First-principles data

When the reaction RuCpEt(CO)2 → Ru(C5H5)Et(CO)* + CO (RuCpEt(CO)2 = dicarbonyl(cyclopentadienyl)(ethyl)ruthenium) at a full inhibitor layer of acetylacetone (enol) (bound by Hacac + NH2* → C5H7O2* + NH3; 3.4 per nm²) on amorphous Si₃N₄ with 4.3 NH₂ and 4.3 NH per 100 Å² of surface (lateral cell area 1.16 nm², under 10 Pa of gas) is calculated with transition-state theory on rev-vdW-DF2//r2SCAN+rVV10 (remark: not checked against measurements; a structure isn't fully relaxed; from a constrained structure, not a true saddle; its edge-sharing tetrahedra may be unusually reactive; one patch of a glass that a learned potential made; the final products' energy is unknown; the slab has a lower form; with estimated vibrations), the log10 of the net rate per site in s⁻¹, ignoring competing reactions (150 °C) is -86.0, the log10 of the net rate per site in s⁻¹, ignoring competing reactions (250 °C) is -69.7 and the log10 of the net rate per site in s⁻¹, ignoring competing reactions (350 °C) is -58.6. When the reaction O-H* + MoOCl4 → O-MoOCl3* + HCl at a full inhibitor layer of ethanol (bound by EtOH + OH* → C2H5O* + H2O; 5.4 per nm²), less one molecule per cell, on OH-terminated amorphous Al₂O₃ (7.2 OH nm⁻²) (lateral cell area 1.11 nm², under 10 Pa of gas) is calculated with transition-state theory on HSE06-D3(BJ)//r2SCAN+rVV10 (remark: not checked against measurements; from a constrained structure, not a true saddle; one patch of a glass that a learned potential made; the slab has a lower form; with estimated vibrations), the log10 of the net rate per site in s⁻¹, ignoring competing reactions (250 °C) is -11.8, the log10 of the net rate per site in s⁻¹, ignoring competing reactions (400 °C) is -9.3 and the log10 of the net rate per site in s⁻¹, ignoring competing reactions (550 °C) is -7.6. We ran transition-state theory on rev-vdW-DF2//r2SCAN+rVV10 on the reaction O-H* + Si2Cl6 → O-Si(SiCl3)Cl2* + HCl at a full inhibitor layer of (dimethylamino)trimethylsilane (bound by SiMe3(NMe2) + H* → SiC3H9* + C2H7N; 0.7 per nm²) on methylated amorphous SiO2 (a model of SiOCH), with 2.8 Si-CH3 and 1.4 OH per nm² (1.45 nm² cell, gas at 10 Pa) (remark: not checked against measurements; one patch of a glass that a learned potential made; the slab may have a lower form; with estimated vibrations) and found that its log10 of the net rate per site in s⁻¹, ignoring competing reactions (250 °C) is -10.7, its log10 of the net rate per site in s⁻¹, ignoring competing reactions (400 °C) is -8.7 and its log10 of the net rate per site in s⁻¹, ignoring competing reactions (550 °C) is -7.3. When the reaction MoO2Cl2 → MoO2Cl* + Cl* at a full inhibitor layer of methoxytrimethylsilane (bound by SiMe3(OMe) → SiC4H11O* + ½ H2; 2.6 per nm²), less one molecule per cell, on bare molybdenum(110) (lateral cell area 1.54 nm², under 10 Pa of gas) is calculated with transition-state theory on optB88-vdW//r2SCAN+rVV10 (remark: not checked against measurements; the product can fall back, so it assumes a further step that takes 1 s; with estimated vibrations), the log10 of the net rate per site in s⁻¹, ignoring competing reactions (250 °C) is -0.5, the log10 of the net rate per site in s⁻¹, ignoring competing reactions (400 °C) is -0.4 and the log10 of the net rate per site in s⁻¹, ignoring competing reactions (550 °C) is -0.3. We ran transition-state theory on r2SCAN+rVV10 on the reaction [C2H5S]* + Ru(EtCp)2 → EtCp* + [C2H5S]Ru(EtCp) (Ru(EtCp)2 = bis(ethylcyclopentadienyl)ruthenium) at a full inhibitor layer of diethyl disulfide (bound by Et2S2 → 2 C2H5S*; 2.5 per nm²) on bare ruthenium(0001) (lateral cell area 1.57 nm², under 10 Pa of gas) (remark: not checked against measurements; from a constrained structure, not a true saddle; the final products' energy is unknown; with estimated vibrations) and found that its log10 of the net rate per site in s⁻¹, ignoring competing reactions (150 °C) is -40.6, its log10 of the net rate per site in s⁻¹, ignoring competing reactions (250 °C) is -33.2 and its log10 of the net rate per site in s⁻¹, ignoring competing reactions (350 °C) is -28.1. When the reaction O-H* + WF6 → O-WF5* + HF on TiN(111), with a full layer of O in the places of the next N, and H on one O in three (0.93 nm² cell, gas at 10 Pa) is calculated with transition-state theory on r2SCAN+rVV10 (remark: this method missed its lab check on sticking probabilities; crowded by its periodic images; the adsorbed molecule is an ion), the log10 of the net rate per site in s⁻¹, ignoring competing reactions (150 °C) is 3.7, the log10 of the net rate per site in s⁻¹, ignoring competing reactions (250 °C) is 3.1, the log10 of the net rate per site in s⁻¹, ignoring competing reactions (350 °C) is 2.7 and the log10 of the net rate per site in s⁻¹, ignoring competing reactions (450 °C) is 2.4. We ran transition-state theory on r2SCAN+rVV10 on the reaction HfCl4 → HfCl3* + Cl* at a full inhibitor layer of 3-hexyne (bound by hexyne → C6H9* + ½ H2; 3.4 per nm²) on bare W(110) (1.48 nm² cell, gas at 10 Pa) (remark: not checked against measurements; the product can fall back, so it assumes a further step that takes 1 s; the top may be a constrained point on the way into the layer; with estimated vibrations) and found that its log10 of the net rate per site in s⁻¹, ignoring competing reactions (150 °C) is -23.1, its log10 of the net rate per site in s⁻¹, ignoring competing reactions (250 °C) is -21.3 and its log10 of the net rate per site in s⁻¹, ignoring competing reactions (350 °C) is -20.1. We ran transition-state theory on optB88-vdW//r2SCAN+rVV10 on the reaction Ru(tmm)(CO)3 → Ru(tmm)(CO)2* + CO (Ru(tmm)(CO)3 = tricarbonyl(trimethylenemethane)ruthenium) at a full inhibitor layer of butylphosphonic acid (bound by BuPO3H2 + OH* → PC4H10O3* + H2O; 3.3 per nm²), less one molecule per cell, on amorphous HfO2 with 6.7 OH per nm² (1.19 nm² cell, gas at 10 Pa) (remark: not checked against measurements; an unconfirmed saddle; one patch of a glass that a learned potential made; with estimated vibrations) and found that its log10 of the net rate per site in s⁻¹, ignoring competing reactions (150 °C) is -13.7, its log10 of the net rate per site in s⁻¹, ignoring competing reactions (250 °C) is -11.2 and its log10 of the net rate per site in s⁻¹, ignoring competing reactions (350 °C) is -9.4.